compound	functional	Mo-C separation at the saddle point for the dissociating bond [angstrom]	transition-state imaginary-mode wavenumber with immobile slab atoms, sign dropped [cm⁻¹]	total net Bader charge of the adsorbed species in the TS geometry [e]	zero-point energy correction to the forward activation energy [eV]
reaction MoH(EtCp)2* → MoH(EtCp)* + (EtCp)* on Mo(110)	rev-vdW-DF2	3.02	34	-1.39	0.03